Simulation summary

r²SCAN run on Eu3P6O6N8 [P-3] finished: magnetic moment = 0.91 Bohr magnetons per atom
r²SCAN run on Mo2Rh9Ir [P-1], recoil-free γ-ray resonance absorption by iridium-193 finished: chemical isomer shift of Ir relative to iridium metal = 0.89 mm/s
r²SCAN+U run on FeV2O6 [P21/c] finished: E_hull = 25 meV atom⁻¹, mass density = 4.72 g/cm³
r²SCAN+rVV10 shifted to the HSE06 gap run on Ba2MgUS6 [P21/c] finished: zero-frequency electronic refractive index = 2.51, ion-clamped dielectric constant = 6.29, real refractive index (589 nm) = 2.83, long-wavelength birefringence = 0.015, refractive-index anisotropy at 589 nm = 0.029, direct absorption edge (α = 1 μm⁻¹) = 2.48 eV